Calculated properties

Within LAK on r2SCAN geometries, an In atom (neighbours O at 2.06, 2.13, 2.13, 2.24 and 2.33 Å; nearest metal In at 3.22 Å; 2.09 Å from the defect) at an O vacancy (charge +1; the missing O was bonded to 2 In, 1 Ga and 1 Zn; nearest metals In at 1.8 Å, In at 2.1 Å, Ga at 2.1 Å, Zn at 2.7 Å and In at 3.1 Å) in InGaZnO₄ in the amorphous phase (remark: a learned potential made the glass) is found to have a net s spin on the atom (in its PAW sphere) of 0.042 electrons, a net p spin on the atom (in its PAW sphere) of 0.032 electrons and a net d spin on the atom (in its PAW sphere) of 0.010 electrons.
An O atom (neighbours Ga at 1.80 Å (which has 4 O), Zn at 1.94 Å (5 O), Zn at 1.95 Å (4 O); 2.33 Å from the defect) at interstitial H (charge 0; as H on metal; nearest metals Zn at 1.9 Å, Zn at 2.5 Å, Ga at 2.5 Å, Zn at 2.7 Å and Ga at 3.0 Å) in amorphous indium gallium zinc oxide with an atomic ratio of In:Ga:Zn = 1:3:2 was studied in HSE06 on r2SCAN geometries (remark: a learned potential made the glass; the structure isn't a minimum in HSE06; this form is never the stable one in HSE06), where its net s spin on the atom (in its PAW sphere) equals 0.003 electrons and its net p spin on the atom (in its PAW sphere) equals 0.091 electrons.
Within LAK on r2SCAN geometries, a Ga atom (neighbours O at 1.82, 1.83 and 1.89 Å; nearest metal Ga at 2.72 Å; 1.71 Å from the defect) with the most spin in its sphere at an O vacancy (charge +1; the missing O was bonded to 3 Ga; nearest metals Ga at 1.6 Å, Ga at 1.7 Å, Ga at 2.6 Å, Ga at 3.3 Å and Ga at 3.4 Å) in amorphous Ga-Zn oxide (Ga:Zn = 5:1) (remark: a learned potential made the glass; the structure isn't a minimum in HSE06; this form is never the stable one in HSE06) is found to have a net s spin on the atom (in its PAW sphere) of 0.050 electrons, a net p spin on the atom (in its PAW sphere) of 0.087 electrons and a net d spin on the atom (in its PAW sphere) of 0.011 electrons.